## hydroxylated α-cristobalite SiO₂(101) (single silanols, 4.9 OH/nm²), band of the rock of CH3 bonded to C (mixed with the rock of CH2 bonded to C and N; the 4th highest in wavenumber of 7 such; 3 modes per cell) at the reacting site after the step O-H* + Hf(NEt2)4 → O-Hf(NEt2)3* + HNEt2, 1.6 nm² surface cell
DFT (PBEsol) results
remark: not checked against measurements; the product may have lower forms; rough, from few k-points
total in-plane IR intensity per cell (both components added): 27 km/mol